Calculated properties

With r²SCAN+U, we obtain for O1-CoO$_2$ (P$\bar{3}$m1, no. 164) a magnetic moment per atom of 0.00 μ_B/atom.

Calculations on Pt$_3$Ca$_6$Ge$_5$P$_{10}$ (P$\bar{1}$, no. 2) with r²SCAN yield a magnetic moment per atom of 0.00 μ_B/atom.

With r²SCAN, we obtain for KGe$_3$N$_3$ (C2/m, no. 12) a magnetic moment per atom of 0.00 μ_B/atom.

With r²SCAN, we obtain for Lu$_4$O$_5$ (P1, no. 1) a magnetic moment per atom of 0.00 μ_B/atom.

Calculations on RuCaSb$_2$Te$_6$ (P2/m, no. 10) with r²SCAN yield a magnetic moment per atom of 0.00 μ_B/atom.

With r²SCAN, we obtain for AgBa$_2$SbO$_5$ (Cmcm, no. 63) a magnetic moment per atom of 0.00 μ_B/atom.

Calculations on Ti2(CN2)N2 (Immm) with r²SCAN+rVV10 yield a magnetic moment per atom of 0.00 μ_B/atom.

Calculations on ZrMnPbO$_5$ (C2/m, no. 12) with r²SCAN+U+rVV10 (remark: the magnetic order is undecided) yield a magnetic moment per atom of 0.38 μ_B/atom.

Calculations on PO$_2$ (Pnma, no. 62) with r²SCAN+rVV10 yield a magnetic moment per atom of 0.00 μ_B/atom.

Calculations on SnFeV (Cm, no. 8) with r²SCAN yield a magnetic moment per atom of 0.00 μ_B/atom.

With r²SCAN, we obtain for SnSr$_3$OS$_4$ (I$\bar{4}$3m, no. 217) a magnetic moment per atom of 0.00 μ_B/atom.

Calculations on InLiGeAs (R$\bar{3}$m, no. 166) with r²SCAN+rVV10 yield a magnetic moment per atom of 0.00 μ_B/atom.

Calculations on WLaO$_5$ (Cmcm, no. 63) with r²SCAN+rVV10 yield a magnetic moment per atom of 0.00 μ_B/atom.

With r²SCAN+rVV10, we obtain for Pd$_2$NbYSe$_5$ (P1, no. 1) a magnetic moment per atom of 0.01 μ_B/atom.

Calculations on Co$_2$Cu$_3$Sr$_2$N$_3$ (P4mm, no. 99) with r²SCAN yield a magnetic moment per atom of 0.00 μ_B/atom.

With r²SCAN, we obtain for La3NiO4 (P-3m1) (remark: the magnetic order is undecided) a magnetic moment per atom of 0.02 μ_B/atom.

With r²SCAN+U, we obtain for MoCoNi$_2$O$_6$ (R3, no. 146) a magnetic moment per atom of 0.30 μ_B/atom.

Calculations on wolframite-type ScTaO4 (P2/c) with r²SCAN yield a magnetic moment per atom of 0.00 μ_B/atom.

Calculations on MoRuPdO$_6$ (P$\bar{1}$, no. 2) with r²SCAN (remark: the magnetic order is undecided) yield a magnetic moment per atom of 0.22 μ_B/atom.

With r²SCAN, we obtain for Rh$_8$Ba$_3$O$_{16}$ (P$\bar{4}$m2, no. 115) a magnetic moment per atom of 0.00 μ_B/atom.

Calculations on Ga$_2$CdO$_2$ (P2$_1$/c, no. 14) with r²SCAN yield a magnetic moment per atom of 0.00 μ_B/atom.

With r²SCAN, we obtain for SnCrSrAs$_2$ (C2/m, no. 12) a magnetic moment per atom of 0.00 μ_B/atom.

With r²SCAN+rVV10, we obtain for SnS$_3$ (P$\bar{4}$2$_1$m, no. 113) a magnetic moment per atom of 0.00 μ_B/atom.

With r²SCAN+U, we obtain for AlMnO$_3$ (P$\bar{1}$, no. 2) a magnetic moment per atom of 0.00 μ_B/atom.

With r²SCAN, we obtain for GaFe$_9$Lu$_2$ (P$\bar{6}$m2, no. 187) a magnetic moment per atom of 1.78 μ_B/atom.

Calculations on TaSiN$_2$H (P3m1, no. 156) with r²SCAN+rVV10 yield a magnetic moment per atom of 0.00 μ_B/atom.

Calculations on NiTeO$_3$ (Pnma, no. 62) with r²SCAN+U yield a magnetic moment per atom of 0.00 μ_B/atom.

With r²SCAN, we obtain for WIn$_4$O$_5$ (P$\bar{1}$, no. 2) (remark: the magnetic order is undecided) a magnetic moment per atom of 0.02 μ_B/atom.

Calculations on MoCo3Ni3 (P21/m) with r²SCAN (remark: the magnetic order is undecided) yield a magnetic moment per atom of 0.85 μ_B/atom.

Calculations on TlPd2TiO5 (P-3m1) with r²SCAN yield a magnetic moment per atom of 0.00 μ_B/atom.

Calculations on TaHf$_7$Mg$_3$Na$_3$N$_{14}$ (R3, no. 146) with GGA-PBEsol yield a magnetic moment per atom of 0.00 μ_B/atom.

Calculations on ScNiF$_7$ (P2$_1$, no. 4) with r²SCAN yield a magnetic moment per atom of 0.00 μ_B/atom.